According to PET-OMAD-S (machine-learned potential), monoclinic Sn6Se3S2 [C2/m] (remark: doubtful: the cell and its end members may not have kept one structure) has an energy of mixing from Sn6S5 and Sn6Se5 in the C2/m structure of -4.576 meV/atom.
According to HSE06, monoclinic Sn6Se4S [C2] (remark: doubtful: it includes the strain energy of another functional's geometry) has an energy of mixing from Sn6S5 and Sn6Se5 in the C2/m structure of -1.529 meV/atom.